hybrid DFT (HSE06) run on amorphous InGaZnO4 (quenching rate = 270 K/ps) with one O atom replaced by Cl, O site, pre-defect bonds 1.87/1.98 Å to Zn and 2.08/2.22 Å to In, EF = EC, vs. ½Cl2 and ½O2 (remark: a learned potential made the glass; not checked against measurements; one site in one model; includes a lasting rearrangement of the glass) finished: formation energy in charge state +1 = 1.66 eV, formation energy in charge state -1 = 2.24 eV
r²SCAN+rVV10 run on HfI4 on Si(100)-(2×1) where every dimer carries one OH on one atom and one H on the other, the OH always on the same side of the row, not dissociated, surface concentration 0.85E14 cm-2 finished: total Bader charge summed over the adsorbate atoms, net of nuclear charge = 0.03 e, VL shift upon adsorption = 0.88 eV
DFT (r2SCAN) run on interface between SiO2 and Si(001), Si dangling bond (backed by three Si, a model of the Pb1 centre) with added CH3 near the interface, 0.7 angstroms inside the silicon from interface 2 (remark: one site in one model; the site was built around H, so may be tight; a lower structure may be missing; not checked against measurements) finished: binding energy (positive if bound) relative to a free CH3 radical, charge 0 before and after = 2.82 eV, binding energy (positive if bound) relative to a free CH3 radical (Fermi level at the VBM of Si) = 2.82 eV, binding energy (positive if bound) relative to a free CH3 radical (Fermi level at mid-gap of Si) = 2.82 eV, binding energy (positive if bound) relative to a free CH3 radical (Fermi level at the CBM of Si) = 2.75 eV
a collision-limit estimate on CCSD(T)//PBE0-D3(BJ) run on gas-phase reaction As(iPr)Cl2 → AsCl2 + iPr (remark: not checked against measurements) finished: log10(k∞,max/s⁻¹) at 200 °C = -8.1, log10(k∞,max/s⁻¹) at 300 °C = -3.3, log10(k∞,max/s⁻¹) at 400 °C = 0.1
DFT (PBEsol) run on α-cristobalite SiO2(101) surface with 4.9 single silanol groups per nm², band of the Si-O stretch of OH bonded to Si (mixed with the motion of the slab's own bonds; one mode per cell) at the reacting site after the step O-HfCl3* + H2S → O-HfCl2(SH)* + HCl (earlier: HfCl4 binds at O-H and loses Cl as HCl), 1.6 nm² supercell (remark: not checked against measurements; the product may have lower forms) finished: infrared band strength per cell for out-of-plane polarisation = 43 km/mol
DFT (r2SCAN) run on a-InZnO (In:Zn = 1:5), O atom (bonded to 1 In and 3 Zn; 3.35 Å from the defect) at an O vacancy (charge +2; the missing O was bonded to 4 Zn; nearest metals Zn at 1.9 Å, Zn at 2.3 Å, Zn at 2.3 Å, Zn at 2.6 Å and Zn at 3.1 Å) (remark: such values missed their lab check; a learned potential made the glass) finished: electric quadrupole coupling constant C_Q of the O-17 nucleus = 2.18 MHz, electric field gradient asymmetry parameter = 0.36
r²SCAN+rVV10 run on layered hexagonal (held flat) GaN with In on 33.3% of the cation sites, clamped to the wurtzite phase's (0001) plane at +2% biaxial strain, one quasi-random Ga32In16N48 cell (remark: not checked against measurements) finished: relative energy with respect to the wurtzite film = 424.5 meV per formula unit
harmonic transition-state theory on rev-vdW-DF2 run on surface dissociation step SiHF3* + * → SiHF2* + F* on Co/Si-terminated CoSi(100) (remark: this method missed its lab check on barriers) finished: log10 of the forward rate constant in s⁻¹ at 200 °C = 6.1, log10 of the forward rate constant in s⁻¹ at 300 °C = 7.1, log10 of the forward rate constant in s⁻¹ at 400 °C = 7.9, lg(k_rev/s⁻¹) at 300 °C, site-normalised, unit coverages = 9.9, log10 of the reaction probability per gas-surface collision at 300 °C = 0.0
DFT (LDA) run on SrTiO3–CaZrO3 perovskite superlattice with (111) orientation, 3 and 1 cation planes in turn, stress-free, space group R3, pseudocubic axes a ≤ b ≤ c (remark: the same calculation in PBEsol on the r2SCAN+rVV10 structure missed its lab check) finished: ion-clamped dielectric constant in the a direction = 5.65, ion-clamped dielectric constant along b = 5.64, electronic (ion-clamped) permittivity along c = 5.63
transition-state theory on rev-vdW-DF2//r²SCAN+rVV10 run on bare W(110), bis(ethylcyclopentadienyl)ruthenium adsorbed on a full inhibitor layer of acetylacetone (enol) (bound by Hacac → C5H7O2* + ½ H2; 2.7 per nm²), 1.48 nm² cell (remark: not checked against measurements; with estimated vibrations) finished: Arrhenius parameter Ea of molecular desorption at 250 °C = 0.56 eV, log10 of the first-order rate constant for molecular desorption in s⁻¹ at 150 °C = 11.6, log10 of the first-order rate constant for molecular desorption in s⁻¹ at 250 °C = 12.9
hybrid DFT (HSE06) run on 4H-carborundum, interstitial C (C_i), 4H polytype, charge +1, spin 1/2, about C1 symmetry, nucleus: Si with 4 C at 1.83 to 1.87 Å, 1.83 Å from the atom with the most spin finished: Voronoi atomic spin population ρ = 0.018 electrons, s contribution to the site's PAW-sphere spin magnetisation = 0.002 electrons, spin-up minus spin-down p occupation in the atom's PAW sphere = 0.002 electrons, atomic d spin population ρd (PAW sphere) = 0.009 electrons
r²SCAN+rVV10 run on hydroxylated MgO(111) surface with 13.1 bridging OH groups per nm², C atom (in C6H18HfN3; bonded to 3 H and N; one of 6 alike) of the adsorbed product of the step O-H* + Hf(NMe2)4 → O-Hf(NMe2)3* + HNMe2, adsorbate coverage of 1.09 per nm² (remark: the product may have lower forms) finished: shortest C–H bond length = 1.09 Å, longest C–H bond = 1.11 Å, bonded C–N distance = 1.44 Å, height along the surface normal, measured from the adsorbate-free slab's topmost heavy atom = 2.8 Å
r²SCAN+rVV10 run on one Rh atom on a free-standing 1H-MoSe2 monolayer with an Se tetravacancy, two adjacent sites vacant in both the top and bottom faces, adsorption site, 77-atom periodic sheet finished: HOMO energy relative to the vacuum level on the atom's side = -5.30 eV, energy of the lowest unoccupied state referenced to the atom-side vacuum level = -4.89 eV
rev-vdW-DF2 run on surface reaction Ir(CH3CH(CH2)CH3)(CO)3(ads) → Ir(CO)3(ads) + CH3CH(CH2)CH3(ads) on IrAl(110) with mixed Al/Ir termination (remark: this method missed its lab check; a lower path, on which other bonds change too, may exist) finished: energy barrier for the surface reaction from the adsorbed initial state = 1.37 eV
r²SCAN+rVV10 run on Sc(MeCp)3 adsorbed on hydroxylated α-Al2O3(0001), with 15.3 bridging OH per nm², not dissociated, surface concentration 0.73E14 cm-2 (remark: partly dissociated, with a bond stretched by over 18%) finished: E_def(surface) = 0.04 eV, adsorbate deformation energy = 0.16 eV, adsorbate-surface interaction energy relative to the deformed fragments = -1.12 eV, non-local van der Waals contribution to the adsorption energy = -0.65 eV
ωB97X-D3(BJ) run on gaseous SnMe3Br, name: bromotrimethyltin finished: charge on the Sn atom from Hirshfeld population analysis (HPA) = 0.51 e, Hirshfeld charge per methyl ligand = -0.09 e, charge on the Br atom from Hirshfeld population analysis (HPA) = -0.24 e